First-principles data

r²SCAN on HSE06 geometries predicts that Mg on Si's site next to N on C's site in 4H-SiC (P63mc) (4H polytype, charge +1, spin 1, on the hexagonal site of C and the quasi-cubic site of Si, about Cs symmetry, nucleus: Si with 4 C at 1.85 to 1.88 Å, 1.85 Å from the atom with the most spin, mean of 2 alike, the lower in isotropic coupling's size of 2 such) has a Voronoi spin population of the atom of 0.003 electrons. HSE06 predicts that the La-Si pair (La_Hf–Si_Hf) in ferroelectric orthorhombic hafnium oxide (charge 0, spin 1/2, about C1 symmetry, nucleus: Hf with 7 O at 2.05 to 2.31 Å, 2.16 Å from the atom with the most spin) (remark: a lower, rearranged state exists; the electron may be partly the host's own) has a Voronoi spin population of the atom of 0.002 electrons and a site-projected net spin of p character (PAW sphere) of 0.001 electrons. DD-PBE0 on HSE06 geometries predicts that the Mn-H pair (Mn_Ga–H_i) in wurtzite gallium nitride (P6_3mc, hexagonal) (charge +1, spin 2, about Cs symmetry, nucleus: Mn with 4 N at 1.89 to 2.43 Å, 1 H at 1.94 Å and 2 Ga at 2.72 Å, part of the defect and with the most spin) has a Voronoi spin population of the atom of 3.637 electrons. r²SCAN on HSE06 geometries gives a substitutional Hf impurity at the Ga site (Hf_Ga) in zincblende gallium phosphide (charge 0, spin 1/2, about D2 symmetry, nucleus: P with 4 Ga at 2.35 to 2.36 Å, 5.97 Å from the atom with the most spin, mean of 4 alike) a Voronoi spin population of the atom of 0.002 electrons. PBEsol on HSE06 geometries predicts that the C-Ge pair (C_Si–Ge_Si) in beta-silicon nitride (charge +1, spin 1/2, about C1 symmetry, nucleus: Si with 4 N at 1.72 to 1.74 Å, 3.34 Å from the atom with the most spin) has a Voronoi spin population of the atom of 0.002 electrons. DD-PBE0 on HSE06 geometries gives the Pt-Se pair (Pt_Si–Se_Si) in diamond cubic silicon (charge 0, spin 1, about C3v symmetry, nucleus: Si with 4 Si at 2.36 Å, 3.81 Å from the atom with the most spin, mean of 6 alike) (remark: the ground state is unsure; sensitive to the k-mesh) a Voronoi spin population of the atom of 0.048 electrons. PBEsol on HSE06 geometries predicts that the Al-Si pair (Al_Si–Si_Hf) in hafnium silicate (I4_1/amd, tetragonal) (charge 0, spin 1/2, about C1 symmetry, nucleus: Si with 4 O at 1.57 to 1.64 Å, 2.77 Å from the atom with the most spin) (remark: a lower, rearranged state exists) has a Voronoi spin population of the atom of -0.001 electrons. PBEsol on HSE06 geometries gives a substitutional Zn impurity at the Sn site (Zn_Sn) in rutile tin dioxide (charge -1, spin 1/2, about Cs symmetry, nucleus: Sn with 6 O at 2.02 to 2.09 Å, 4.82 Å from the atom with the most spin, mean of 2 alike) a Voronoi spin population of the atom of -0.001 electrons. r²SCAN on HSE06 geometries predicts that N on O's site next to Ti on Hf's site in HfZrO4 (Pc) (polar orthorhombic phase, Hf and Zr in alternate (001) planes, charge 0, spin 1/2, on the O site with 2 Hf and 1 Zr at a mean 2.11 Å, about C1 symmetry, nucleus: O with 1 Hf at 2.05 Å, 1 Ti at 2.07 Å and 1 Zr at 2.16 Å, 2.62 Å from the atom with the most spin) (remark: this charge is never the stable one) has a Voronoi spin population of the atom of 0.043 electrons. r²SCAN on HSE06 geometries gives a substitutional Ru impurity at the In site (Ru_In) in bixbyite indium oxide (Ia-3, cubic) (charge +1, spin 1, on the In site with 6 O at a mean 2.18 Å, about Ci symmetry, nucleus: Ru with 6 O at 1.97 to 2.05 Å, part of the defect and with the most spin) a Voronoi spin population of the atom of 1.553 electrons. HSE06 gives Sn on Ga's site next to interstitial H in zinc-blende GaAs (F-43m) (charge +1, spin 1/2, about C3v symmetry, nucleus: Ga with 4 As at 2.45 to 2.47 Å, 6.91 Å from the atom with the most spin, mean of 3 alike) (remark: this charge is never the stable one) a Voronoi spin population of the atom of 0.002 electrons, a site-projected net spin of s character (PAW sphere) of 0.001 electrons and an atomic d spin population ρd (PAW sphere) of 0.001 electrons. HSE06 gives the F-vacancy pair (F_O–v_O) in cubic yttrium oxide (Ia-3, cubic) (charge 0, spin 1/2, about C1 symmetry, nucleus: Y with 4 O at 2.22 to 2.35 Å and 1 F at 2.58 Å, with the most spin) a Voronoi spin population of the atom of 0.299 electrons, a site-projected net spin of s character (PAW sphere) of 0.010 electrons, a site-projected net spin of p character (PAW sphere) of 0.045 electrons, an atomic d spin population ρd (PAW sphere) of 0.145 electrons and a f-projected spin magnetization within the atom's PAW sphere of 0.002 electrons. PBEsol on HSE06 geometries gives the Sc-Ta pair (Sc_Zr–Ta_Zr) in monoclinic zirconia (P2_1/c, monoclinic) (charge +1, spin 1/2, about C1 symmetry, nucleus: Sc with 7 O at 2.06 to 2.27 Å, part of the defect, 2.14 Å from the atom with the most spin) a Voronoi spin population of the atom of -0.011 electrons. HSE06 predicts that Cd on Si's site in alpha-quartz SiO2 (P3221) (charge -1, spin 1/2, about C1 symmetry, nucleus: Si with 4 O at 1.60 to 1.62 Å, 3.51 Å from the atom with the most spin) has a Voronoi spin population of the atom of 0.000 electrons. DD-PBE0 on HSE06 geometries gives the Hf-Hf pair (Hf_La–Hf_La) in A-type lanthanum oxide (charge -1, spin 1/2, about C1 symmetry, nucleus: Hf with 6 O at 2.10 to 2.17 Å, part of the defect, 3.79 Å from the atom with the most spin) (remark: this charge is never the stable one; the cell is far too small for this state) a Voronoi spin population of the atom of 0.003 electrons.